[DFT (LDA)] antipolar orthorhombic Pbca Hf0.5Zr0.5O2 with a scandium cation fraction of 6.25% and a compensating oxygen-vacancy concentration of 1.56% of O sites, zero stress, one Hf15Zr15Sc2O63 special quasirandom structure (SQS) (remark: not checked against measurements): energy relative to the polar orthorhombic Pca2_1 phase = -12.8 meV per formula unit
[DFT (PBEsol)] Ni-doped m-HfO2 (P21/c), 3.12 cat% Ni, with 1.56% compensating O vacancies, zero stress, one Hf31NiO63 special quasirandom structure (SQS) (remark: not checked against measurements): energy relative to the polar orthorhombic Pca2_1 phase = -52.8 meV per formula unit
[DFT (LDA)] tetragonal (P42/nmc) HfO2 with Yb on 6.25% of the cation sites and compensating vacancies on 1.56% of the O sites, stress-free, one quasi-random Hf30Yb2O63 cell (remark: the same calculation in r2SCAN+rVV10 missed its lab check): energy relative to the polar orthorhombic Pca2_1 phase = 28.8 meV per formula unit
[DFT (LDA)] non-polar orthorhombic (Pbcn) HfO2 with Zr on 50% of the cation sites, with the dopants filling adjacent cation planes in turn, normal to the polar phase's a axis, stress-free, Hf16Zr16O64 cell (remark: not checked against measurements): energy relative to the polar orthorhombic Pca2_1 phase = 144.5 meV per formula unit
[DFT (PBEsol)] tetragonal P42/nmc Hf0.5Zr0.5O2 with Co substituting 3.12% of the cation sites and charge-compensating vacancies on 1.56% of the O sites, zero stress, one Zr16Hf15CoO63 special quasirandom structure (SQS) (remark: the same calculation in r2SCAN+rVV10 missed its lab check): energy relative to the polar orthorhombic Pca2_1 phase = 35.5 meV per formula unit
[DFT (r2SCAN)] tetragonal P42/nmc ZrO2 with In substituting 6.25% of the cation sites and charge-compensating vacancies on 1.56% of the O sites, zero stress, one Zr30In2O63 special quasirandom structure (SQS) (remark: the same calculation in r2SCAN+rVV10 missed its lab check): energy relative to the polar orthorhombic Pca2_1 phase = 17.6 meV per formula unit
[DFT (LDA)] non-polar orthorhombic (Pbcn) HfO2 with Gd on 3.12% of the cation sites and F on 1.56% of the anion sites, stress-free, one quasi-random Hf31GdO63F cell (remark: not checked against measurements): energy relative to the polar orthorhombic Pca2_1 phase = 127.3 meV per formula unit
[r2SCAN+rVV10] antipolar orthorhombic Pbca Hf0.5Zr0.5O2 with a titanium cation fraction of 9.38%, zero stress, one Zr15Hf14Ti3O64 special quasirandom structure (SQS) (remark: not checked against measurements): energy relative to the polar orthorhombic Pca2_1 phase = -10.2 meV per formula unit
[HSE06 on r2SCAN+rVV10 geometries] antipolar orthorhombic Pbca ZrO2 with cation fractions of 3.12% gallium and 3.12% niobium, zero stress, one Zr30GaNbO64 special quasirandom structure (SQS) (remark: not checked against measurements): energy relative to the polar orthorhombic Pca2_1 phase = -0.1 meV per formula unit
[DFT (LDA)] HfO2:Ti (25 cat%) in the monoclinic P21/c phase, zero stress, one Hf24Ti8O64 special quasirandom structure (SQS) (remark: not checked against measurements): energy relative to the polar orthorhombic Pca2_1 phase = -70.9 meV per formula unit
[DFT (LDA)] tetragonal P42/nmc ZrO2 co-doped with Ga on 3.12% of cation sites and F on 1.56% of anion sites, zero stress, one Zr31GaO63F special quasirandom structure (SQS) (remark: the same calculation in r2SCAN+rVV10 missed its lab check): energy relative to the polar orthorhombic Pca2_1 phase = 1.2 meV per formula unit
[r2SCAN+rVV10] antipolar orthorhombic (Pbca) Hf0.5Zr0.5O2 with Ba on 3.12% of the cation sites and compensating vacancies on 1.56% of the O sites, stress-free, one quasi-random Zr16Hf15BaO63 cell (remark: not checked against measurements): energy relative to the polar orthorhombic Pca2_1 phase = -17.1 meV per formula unit
[DFT (r2SCAN)] monoclinic (P21/c) Hf0.5Zr0.5O2 with V on 12.5% of the cation sites and compensating vacancies on 3.12% of the cation sites, stress-free, one quasi-random Zr14Hf13V4O64 cell (remark: not checked against measurements): energy relative to the polar orthorhombic Pca2_1 phase = -59.8 meV per formula unit
[DFT (LDA)] O-deficient t-ZrO2 (P42/nmc) with 3.12% of O sites vacant and uncompensated, Zr32O62 supercell, zero stress (remark: the same calculation in r2SCAN+rVV10 missed its lab check): energy relative to the polar orthorhombic Pca2_1 phase = 3.5 meV per formula unit
[r2SCAN+rVV10] antipolar orthorhombic (Pbca) ZrO2 with Be on 9.38% of the cation sites and compensating vacancies on 4.69% of the O sites, stress-free, one quasi-random Zr29Be3O61 cell (remark: not checked against measurements; a more distorted form of the stress-free polar phase is lower): energy relative to the polar orthorhombic Pca2_1 phase = -27.5 meV per formula unit
[DFT (PBEsol)] Al-Ta co-doped Pbcn HfO2 (3.12 cat.% Al, 3.12 cat.% Ta), zero stress, one Hf30AlTaO64 special quasirandom structure (SQS) (remark: not checked against measurements): energy relative to the polar orthorhombic Pca2_1 phase = 39.7 meV per formula unit